First-principles data

MoBr$_{4}$ adsorbed on Mo(110) with an Si precoverage of 10.7 nm⁻², periodic surface cell of 1.12 square nanometres; rev-vdW-DF2 (remark: this method missed its lab check on clean surfaces); surface binding energy of the adsorbate, E$_{b}$ (negative if bound): -2.56 eV
ruthenocene (RuCp2) on the adsorbate-free Ru(0001) surface, intact molecule, surface coverage 0.99 nm^-2; r2SCAN+rVV10 (remark: this method missed its lab check; partly dissociated, with a bond stretched by over 18%); adsorption energy, negative when adsorption is favourable: -2.86 eV
I(ads) on Ir(111) with an existing PF$_{3}$ coverage of 2.9 nm⁻², periodic surface cell of 1.03 square nanometres; RPBE//rev-vdW-DF2 (remark: the same calculation in rev-vdW-DF2 missed its lab check on clean surfaces); surface binding energy of the adsorbate, E$_{b}$ (negative if bound): -2.25 eV; adsorption energy relative to that on the clean surface (positive = destabilized): 0.12 eV
H$_{2}$O$_{2}$ adsorbed on a (111) rhodium surface already carrying 1.9 acetylacetonate groups per square nanometer, 1.57 nm² cell, acac: acetylacetonate; optB88-vdW//rev-vdW-DF2 (remark: the same calculation in rev-vdW-DF2 missed its lab check on clean surfaces; an adsorbed state may be short-lived); surface binding energy of the adsorbate, E$_{b}$ (negative if bound): -0.94 eV
ZnEt2 adsorbed on GaN(0001), with three Cl for every four top Ga atoms, intact molecule, surface coverage 0.95 nm^-2; ωB97M-V//r2SCAN+rVV10 (remark: not checked against measurements; the slab has an unscreened polarization field); adsorption energy, negative when adsorption is favourable: -0.52 eV
SiF$_{4}$ on amorphous HfO$_{2}$ (6.7 F per nm²), intact molecule, surface coverage 0.84 nm^-2; RPBE-D3//r2SCAN+rVV10 (remark: not checked against measurements; one small patch, and a learned potential made the glass; the surface is metastable, as it has a lower form; a bond of the surface opens); adsorption energy, negative when adsorption is favourable: -0.21 eV